Computed values

Crystal & Space group & Case & Theory & Remark & Result \\
\hline
ordered Rb1.5K0.5ZnGe & Pm & neutral H at an interstitial site (H_i), 32-atom cell & GGA-PBEsol & doubtful & net spin moment of the cell 0.249 μB; largest spin moment on one atom 0.009 μB \\
Hf$_5$ZrN$_4$O$_6$ & Cm & neutral vacancy on the Hf sublattice (site 3 of 5), 32-atom simulation cell & r²SCAN & - & net spin moment of the cell 4 μB \\
Ga$_4$Al$_3$N$_7$ & R3m & N-site C (site 7 of 7), doped with 4.76% carbon & r²SCAN & doubtful & net spin moment of the cell 0.120 μB; largest spin moment on one atom 0.032 μB \\
wolframite-type MgWO$_4$ & - & W-site Ir, 1-in-8 replacement & GGA-PBEsol & - & net spin moment of the cell 3 μB \\